{"compound": "beta-CaGe2", "method": "GGA-PBEsol", "C44 [GPa]": 41.84, "Hill-averaged Poisson ratio": 0.241, "polycrystalline longitudinal elastic wave velocity v_l [km/s]": 4.691, "polycrystalline shear wave velocity [km/s]": 2.740, "Debye temperature derived from elastic moduli [K]": 318.6}
{"compound": "ZrHf3N4", "space_group": "I4/mmm", "method": "PET-OMat-S (machine-learned potential)", "C44 [GPa]": 103.4, "Hill-averaged Poisson ratio": 0.272, "polycrystalline longitudinal elastic wave velocity v_l [km/s]": 5.978, "polycrystalline shear wave velocity [km/s]": 3.345, "Debye temperature derived from elastic moduli [K]": 487.3}
{"compound": "NbZrCN", "space_group": "P4/mmm", "method": "PET-OMAD-S (machine-learned potential)", "C44 [GPa]": 121.1, "Hill-averaged Poisson ratio": 0.256, "polycrystalline longitudinal elastic wave velocity v_l [km/s]": 7.758, "polycrystalline shear wave velocity [km/s]": 4.442, "Debye temperature derived from elastic moduli [K]": 651.0}
{"compound": "Bi2ZrCu2", "space_group": "P-3m1", "method": "PET-OMAD-S (machine-learned potential)", "C44 [GPa]": 8.11, "Hill-averaged Poisson ratio": 0.312, "polycrystalline longitudinal elastic wave velocity v_l [km/s]": 2.646, "polycrystalline shear wave velocity [km/s]": 1.383, "Debye temperature derived from elastic moduli [K]": 162.9}
{"compound": "Hg2SSe", "space_group": "P3m1", "method": "Stillinger-Weber (force field)", "C44 [GPa]": 19.19, "Hill-averaged Poisson ratio": 0.340, "polycrystalline longitudinal elastic wave velocity v_l [km/s]": 3.314, "polycrystalline shear wave velocity [km/s]": 1.631, "Debye temperature derived from elastic moduli [K]": 182.8}
{"compound": "VMoCo2Sb4", "space_group": "P-6m2", "method": "PET-OMat-S (machine-learned potential)", "C44 [GPa]": 95.86}
{"compound": "Ti2NP", "space_group": "R-3m", "method": "PET-OMat-S (machine-learned potential)", "C44 [GPa]": 132.7, "Hill-averaged Poisson ratio": 0.271, "polycrystalline longitudinal elastic wave velocity v_l [km/s]": 8.373, "polycrystalline shear wave velocity [km/s]": 4.693, "Debye temperature derived from elastic moduli [K]": 670.9}
{"compound": "Ta2CaSrO6", "space_group": "P4/mmm", "method": "SevenNet-0 (machine-learned potential)", "C44 [GPa]": 31.49, "Hill-averaged Poisson ratio": 0.352, "polycrystalline longitudinal elastic wave velocity v_l [km/s]": 5.941, "polycrystalline shear wave velocity [km/s]": 2.837, "Debye temperature derived from elastic moduli [K]": 401.3}